We ran EAM (force field) on Pt8Ta (I4/mmm, tetragonal) (uniaxial strain ε = -0.8% along [100]) and found that its energy relative to the unstrained cell is 0.444 meV/atom and its uniaxial stress, positive in tension is -1.174 GPa.
We ran r2SCAN on GeRu5 (P2/m, monoclinic) (uniaxial strain ε = +2% along [010]) and found that its lowest optical phonon at the zone centre (negative if imaginary) is 45.96 cm⁻¹.
We ran r2SCAN+rVV10+SOC on Br2ClI3Rb2Zr (Cm, monoclinic) and found that its hole mass (harmonic mean over directions) is 0.900 m_e.
We ran PET-OMat-S+D3(BJ) (machine-learned potential) on BaCa3O4 (P63/mmc, hexagonal) and found that its shear modulus (Hill average) is 45.42 GPa, its Young's modulus (Hill average) is 117.0 GPa, its elastic constant C11 is 154.8 GPa, its elastic constant C12 is 78.27 GPa, its elastic constant C13 is 28.97 GPa and its elastic constant C33 is 246.0 GPa.
When Li2BaMg2Ge2 (R-3m) is calculated with LDA, the density of states within about 0.2 eV of the Fermi level is 0.136 states/eV per atom.
When Mg3ZnTe4 (P-43m) (+3% biaxial strain in the (111) plane) is calculated with MS1, the energy relative to the unstrained cell is 12.61 meV/atom and the mean in-plane stress, positive in tension is 2.013 GPa.
When HgB2C8As8 (P-3m1) is calculated with r2SCAN (remark: doubtful: it includes the strain energy of another functional's geometry), the energy of formation is 1.27 eV/atom.
We ran BLYP on MoW5 (P4/mmm, tetragonal) and found that its density of states within about 0.2 eV of the Fermi level is 0.533 states/eV per atom.
When IrNiScY (F-43m, cubic) is calculated with LDA, the density of states within about 0.2 eV of the Fermi level is 0.525 states/eV per atom and the mean Fermi velocity is 5.891 10⁵ m/s.
When LuO6SbSn (P312, trigonal) is calculated with vdW-DF2 (remark: without LO-TO splitting), the top optical phonon is 612 cm-1.
When Ba2IrZnN (P4/mmm) (-1% uniaxial strain along [110]) is calculated with HSE06 (remark: without LO-TO splitting), the top optical phonon is 793 cm-1.
When Au4Mg2Rh (I4/mmm, tetragonal) is calculated with PET-OMat-S (machine-learned potential), the bulk modulus is 105 GPa.
When Au9Ni2Pt (C2/m, monoclinic) is calculated with r2SCAN (remark: doubtful), the transverse speed of sound in a polycrystal is 1.231 km/s and the elastic Debye temperature is 163.6 K.
When Al4Ba2Si3Sn (P-4m2, tetragonal) is calculated with r2SCAN, the phonon-limited resistivity at 300 K is 24.0 μΩ cm.
We ran DD-PBE0 on Al3GaSb4 (P3m1, trigonal) and found that its theoretical smallest direct gap is 0.915 eV.
When RbLi2SbBr6 (R-3) is calculated with mBEEF, the theoretical smallest direct gap is 3.367 eV.